crystal, system, functional, remark, configuration coordinate displacement ΔQ for the -4/-5 transition [amu^½ Å], maximum atomic displacement between charge states -4 and -5 [Å]
monoclinic hafnium(IV) oxide, "Tc substituting for Hf, net magnetization 1 μB (q = -4), 0 μB (q = -5)", HISS, one charge is never the lowest (negative U), 2.31, 0.13